{"compound": "crystalline Nb₃Pb/Al₂O₃ stack, interfacial oxygen 2 nm⁻²", "method": "r2SCAN", "remark": "a learned potential made the glass; this method failed its lab check", "gate electrode EWF [eV]": 4.008}
{"compound": "Ta3Pt on amorphous ZrO2", "method": "r2SCAN", "remark": "a learned potential made the glass; this method failed a lab check: effective work function on HfO₂", "gate electrode EWF [eV]": 3.907}
{"compound": "Sb2Te3 on ZrNCl", "method": "r2SCAN+rVV10", "interfacial binding energy (Eb) [meV/Å^2]": 12.61, "interlayer distance [Å]": 3.554, "interface dipole barrier [eV]": 0.054}
{"compound": "Au host with Bi solute at T = 750 K", "method": "r2SCAN", "grain boundary segregation free energy [eV]": -0.439, "strongest segregation energy [eV]": -0.752, "volume misfit of the solute atom [Å^3]": 11.326}
{"compound": "triclinic HfZrO₄(101) [baddeleyite (-101)]/tetragonal BaTe₂(112)", "method": "r2SCAN+rVV10", "work of separation W_sep [J/m^2]": 1.10, "shortest film–substrate distance [Å]": 2.52, "potential step due to the interface dipole [eV]": -0.03}
{"compound": "monoclinic HfZrO₄(001) [ferroelectric hafnia (100)]/orthorhombic Ba₂ZnBi₂(010)", "method": "r2SCAN+rVV10", "work of separation W_sep [J/m^2]": 0.85, "shortest film–substrate distance [Å]": 2.76, "potential step due to the interface dipole [eV]": 1.29}
{"compound": "PdCu on α-Ga2O3(0001)", "method": "r2SCAN with HSE06 band edges", "remark": "this method failed its lab check", "electron barrier height [eV]": 1.90, "hole barrier height [eV]": 2.73}
{"compound": "Co(0001)/LaAlO₃(11−20) stack", "method": "r2SCAN+rVV10 with HSE06 band edges", "electron barrier height [eV]": 1.55}
{"compound": "substitutional B on the Si site at the C54-TiSi₂(111)/Si(001) interface", "system": "1.12×10¹⁴ per cm²", "method": "r2SCAN", "remark": "another sort of site lies lower; a lone dopant may differ; an idealized interface; this method failed its lab check", "relative substitution energy, Si site, C54-TiSi₂ bulk, vs. main interface site [eV]": 1.90, "interstitial site energy in the bulk-like region of C54-TiSi₂ with respect to the main interface site [eV]": 1.01}
{"compound": "CaMg/HfO₂ stack", "method": "r2SCAN", "remark": "a learned potential made the glass; this method failed a lab check: effective work function on HfO₂", "gate electrode EWF [eV]": 3.295}
{"compound": "L12 ScRh₃(110)/B3 BeTe(110)", "method": "r2SCAN+rVV10", "shortest film–substrate distance [Å]": 2.10, "potential step due to the interface dipole [eV]": 0.20}
{"compound": "junction between GaAs₁₋ₓSbₓ (x = 0.625) and In₀.₅Al₀.₃₁₂₅Ga₀.₁₈₇₅As, pseudomorphic on InP(001)", "method": "HSE06 + spin-orbit coupling", "conduction band offset ΔEc (positive if lower in GaAs₀.₃₇₅Sb₀.₆₂₅) [eV]": -0.238, "valence band offset ΔEv (positive if lower in In₀.₅Al₀.₃₁₂₅Ga₀.₁₈₇₅As) [eV]": 0.704, "computed energy gap of GaAs₀.₃₇₅Sb₀.₆₂₅ [eV]": 0.648, "computed energy gap of In₀.₅Al₀.₃₁₂₅Ga₀.₁₈₇₅As [eV]": 1.114}
{"compound": "orthorhombic YSi(010)/monoclinic Ba₂Bi₂O₅(10-1)", "method": "r2SCAN+rVV10", "shortest film–substrate distance [Å]": 2.07, "potential step due to the interface dipole [eV]": 0.76}
{"compound": "2D heterostructure PtTe₂/ZnPS₃", "method": "r2SCAN+rVV10", "interfacial binding energy (Eb) [meV/Å^2]": 13.55, "interlayer distance [Å]": 3.671, "interface dipole barrier [eV]": 0.091}
{"compound": "ReRu on amorphous HfSiO4", "method": "r2SCAN", "remark": "a learned potential made the glass", "separated-electrode WF [eV]": 4.418, "W_sep (unrelaxed) [J/m^2]": 1.341}
{"compound": "tetragonal CuInS₂(110)/cubic AlP(110) interface", "method": "HSE06", "remark": "this method missed its lab check", "conduction band offset ΔEc (positive if lower in AlP) [eV]": -0.73}
{"compound": "D019 Ti₃Al(20-21)/cubic CdS(110)", "method": "r2SCAN+rVV10", "remark": "this method failed a lab check: work of separation", "work of separation W_sep [J/m^2]": 2.25}
{"compound": "F-43m InP(110) on P-4m2 AlInAs2(112) [zincblende (110)], fit 2", "method": "r2SCAN+rVV10", "remark": "not checked against measurements", "valence band offset ΔEv (positive if lower in AlInAs₂) [eV]": -0.19, "conduction band offset ΔEc (positive if lower in AlInAs₂) [eV]": -0.27}
{"compound": "tetragonal Ta₂B(001)/tetragonal CoPt(001)", "method": "r2SCAN+rVV10", "work of separation W_sep [J/m^2]": 6.09, "shortest film–substrate distance [Å]": 2.69, "contact potential Vc [eV]": -0.37}
{"compound": "P63/mmc Zr(10-10) on 4H SiC(11-20)", "method": "r2SCAN+rVV10", "remark": "this method failed a lab check: work of separation", "work of separation W_sep [J/m^2]": 4.22}
{"compound": "cubic Ba₂MgWO₆(100) with a MgCu2-type ScNi₂(111) overlayer", "method": "r2SCAN+rVV10 with HSE06 band edges", "remark": "this method failed a lab check: a barrier's change between two metals on one substrate", "electron barrier height [eV]": 0.45, "hole barrier height [eV]": 3.84}
{"compound": "F-43m CuCl(100) on I4/mmm BaO2(001)", "method": "r2SCAN+rVV10", "work of separation W_sep [J/m^2]": 0.50, "shortest film–substrate distance [Å]": 2.09, "potential step due to the interface dipole [eV]": 1.25}
{"compound": "Zn(0001)/Y₂SiO₅(−111) stack", "method": "r2SCAN+rVV10 with HSE06 band edges", "electron barrier height [eV]": 2.86}
{"compound": "tetragonal TiAl(110)/trirutile MgSb₂O₆(100)", "method": "r2SCAN+rVV10", "shortest film–substrate distance [Å]": 1.82, "potential step due to the interface dipole [eV]": -2.03}